Calculated properties

compound, system, method, remark, "Pd 3d5/2 core-level binding energy (CLBE, Fermi-level reference, aligned to one measured peak) [eV]", Pd 3d5/2 binding energy shift relative to the substrate peak [eV], "Pd 3d5/2 core-level shift excluding final-state screening, relative to the same line of the substrate [eV]", ΔBE_final(Pd 3d5/2) vs. substrate peak [eV]
adsorbate-free Pd(111), "surface Pd atom (bonded to 9 Pd, and to N of the adsorbate; 0.1 Å above the adsorbate-free surface's top heavy atom; one of 2 alike) beside the adsorbed product of the step N2H4 → NHNH2* + H* (N2H4 dissociates at a bond to H), surface concentration Γ = 0.95 nm⁻²", r²SCAN ΔSCF on r²SCAN+rVV10 geometries, the product may have lower forms, 335.57, 0.48, 0.30, 0.18